First-principles data

compound	space group	system	theory	remark	computed band gap [eV]	experiment
Hg1 Na2 O2	I4/mmm, no. 139	-	PBEsol+D3	-	1.6	-
L10 MnPd	P4/mmm, no. 123	+2% uniaxial strain parallel to [001]	r2SCAN	-	0.0	-
As1 S3 Zn1	C2/m, no. 12	(001)-plane biaxial strain: +1.5%, cell clamped out of plane	HSE06+D3	-	2.6	-
NbWMo2	Imm2	-	HSE12s	-	0.0	-
Ge3 Si1 Sn4	Cm, no. 8	+0.5% uniaxial strain parallel to [001]	PBEsol+D3(BJ)	-	0.0	-
Mg1 Mo1 Se4	C2/c, no. 15	(010) plane strained biaxially by +3%	rVV10	doubtful: the gap is so narrow that the bands may be crossed or inverted	0.0	-
Mo1 Se8 Sn2 W1	P3m1, no. 156	-	HSEsol	-	0.0	-
Ag1 Au1 Nb1	P63/mmc, no. 194	-	HSE06	-	0.0	-
Kr	P63/mmc, no. 194	at p = 3 GPa	rVV10	-	7.0	Kr (solid) at ambient pressure: band gap = 11.6 eV (between occupied and unoccupied single-particle bands)
Ba1 P1 Pd1	P-6m2, no. 187	-	PBEsol	-	0.0	-
Cl1 F1 Rb1	I4/mmm, no. 139	-	PBEsol	-	3.0	-
Ga2Al5P4Sb3	R3m	-	PBE0+SOC	-	1.0	-